Simulation summary

At the r²SCAN+D4 level, ordered Mg0.5Cd0.5Se [No. 123] shows a density of states within about 0.2 eV of the Fermi energy of 0.060 states/eV per atom.

According to r²SCAN+D3(BJ), SnZr2Te3Se3 [P3m1] has a density of states within about 0.2 eV of the Fermi energy of 0.188 states/eV per atom.

At the DFT-PBEsol level, V5S4 [No. 87] ((100)-plane biaxial strain: +1.2%) shows a density of states within about 0.2 eV of the Fermi energy of 0.644 states/eV per atom, a strain energy E_s of 2.648 meV atom⁻¹ and a mean in-plane stress (negative in compression) of 2.721 GPa.

At the DFT-r2SCAN level, TaTi3P4 [C2] shows a density of states within about 0.2 eV of the Fermi energy of 0.879 states/eV per atom.

According to WC, CoSe2 [C2/m] (at 9 GPa) has a density of states within about 0.2 eV of the Fermi energy of 0.307 states/eV per atom.

At the rev-vdW-DF2 level, CrB-type NbB [Cmcm] shows a density of states within about 0.2 eV of the Fermi energy of 0.245 states/eV per atom and a mean magnitude of the group velocity on the Fermi surface of 5.821 10⁵ m/s.

At the DFT-PBEsol level, MgHfBi [No. 129] shows a density of states within about 0.2 eV of the Fermi energy of 0.308 states/eV per atom, an isotropic shear modulus μ (Hill approximation) of 35.67 GPa, a Hill-averaged Young's modulus of 91.54 GPa, a C11 of 114.0 GPa, a C12 of 58.10 GPa and a C13 of 37.66 GPa.

According to DFT-PBEsol, FeNi3Pt4 [No. 139] has a density of states within about 0.2 eV of the Fermi energy of 1.129 states/eV per atom, a spin polarization ratio near the Fermi energy of -49.52 % and a maximum local spin moment of 3.058 μB.

According to PBEsol+SOC, LaPt4Ag [No. 216] has a density of states within about 0.2 eV of the Fermi energy of 0.744 states/eV per atom.

At the BLYP level, VCr [Imma] shows a density of states within about 0.2 eV of the Fermi energy of 0.759 states/eV per atom and a mean magnitude of the group velocity on the Fermi surface of 4.332 10⁵ m/s.

At the r²SCAN+D4 level, In2NP [No. 160] (at 8 GPa) shows a density of states within about 0.2 eV of the Fermi energy of 0.093 states/eV per atom.

At the DFT-r2SCAN level, indium antimonide [No. 166] shows a density of states within about 0.2 eV of the Fermi energy of 0.607 states/eV per atom and a mean magnitude of the group velocity on the Fermi surface of 9.782 10⁵ m/s.

According to PBEsol+SOC, TiNbC2 [No. 123] has a density of states within about 0.2 eV of the Fermi energy of 0.330 states/eV per atom and a mean magnitude of the group velocity on the Fermi surface of 6.238 10⁵ m/s.

According to vdW-DF-cx, Hf2TiW3C2 [No. 156] ((0001)-plane biaxial strain: +2.25%) has a density of states within about 0.2 eV of the Fermi energy of 0.990 states/eV per atom.

According to MS-B86bl, Zr3SSe3Te2 [No. 156] ((0001)-plane biaxial strain: -2.4%) has a density of states within about 0.2 eV of the Fermi energy of 0.251 states/eV per atom.

According to AM05, CaCoGe [No. 129] (at 6 GPa) has a density of states within about 0.2 eV of the Fermi energy of 0.664 states/eV per atom.

At the DFT (LDA) level, Nb5W4Co [P4/mmm] shows a density of states within about 0.2 eV of the Fermi energy of 0.762 states/eV per atom.

At the WC level, Co2Ni3 [No. 139] (keeping the Rh2Ni3 lattice) shows a density of states within about 0.2 eV of the Fermi energy of 1.330 states/eV per atom, a spin polarization ratio near the Fermi energy of -76.25 % and a maximum local spin moment of 1.875 μB.

At the DFT-PBEsol level, Pd6Cu [No. 148] shows a density of states within about 0.2 eV of the Fermi energy of 1.808 states/eV per atom, an isotropic shear modulus μ (Hill approximation) of 53.20 GPa, a Hill-averaged Young's modulus of 146.5 GPa, a C11 of 290.6 GPa, a C12 of 161.6 GPa and a C13 of 144.3 GPa.

At the SCAN level, Nb3Se2 [I4/mmm] (+3% biaxial strain in the (001) plane) shows a density of states within about 0.2 eV of the Fermi energy of 0.446 states/eV per atom.

At the DFT-HSE06 level, 1T-tungsten disulfide shows a density of states within about 0.2 eV of the Fermi energy of 0.282 states/eV per atom and a mean magnitude of the group velocity on the Fermi surface of 5.491 10⁵ m/s.

At the DFT-PBEsol level, rock-salt zinc telluride shows a density of states within about 0.2 eV of the Fermi energy of 0.504 states/eV per atom, a mean magnitude of the group velocity on the Fermi surface of 6.717 10⁵ m/s and a ΔE (vs. P63/mmc phase) of 18.56 meV atom⁻¹.

According to optPBE-vdW, Ti4RuZn [No. 123] has a density of states within about 0.2 eV of the Fermi energy of 0.715 states/eV per atom.

According to rev-vdW-DF2, hexagonal palladium silicide ((10-10)-plane biaxial strain: -1%) has a density of states within about 0.2 eV of the Fermi energy of 0.209 states/eV per atom.